DFT results

With PBEsol, we obtain for CuMg₃S₄ [P6̄m2] an E_f of -1.02 eV per atom. Calculations on Al₂Sc₂C₂Si [R3m] with SevenNet-0 (machine-learned potential) yield an E_f of -0.05 eV per atom. With PBE, we obtain for BaLaFe2O6 [R32] (remark: doubtful: it includes the strain energy of another functional's geometry) an E_f of -2.24 eV per atom. With PBEsol, we obtain for GdY2N3 [P-3m1] an E_f of -1.84 eV per atom. With PET-OMat-S (machine-learned potential), we obtain for Sn₂Pd₂CuAg₃ [Pm] an E_f of -0.18 eV per atom. With PET-OMat-S (machine-learned potential), we obtain for NiPtGeSi [Pmn2₁] an E_f of -0.46 eV per atom. With PBEsol, we obtain for Li₂Ba [P6/mmm] an E_f of 0.06 eV per atom. Calculations on PbSi₂C₂Sn [P3m1] with PET-OMat-S (machine-learned potential) yield an E_f of 0.08 eV per atom. Calculations on ZrSi₂Ge₃ [P3m1] with PBEsol yield an E_f of 0.20 eV per atom. Calculations on antiperovskite SnSr₃O with PBE yield an E_f of -1.51 eV per atom. With SevenNet-0 (machine-learned potential), we obtain for LaInSb [I41md] (remark: doubtful: it relaxed to a cell whose proportions differ from the given one's by over 8%) an E_f of -0.63 eV per atom. With PBEsol, we obtain for TlYCdN2 [Pmm2] an E_f of -0.12 eV per atom.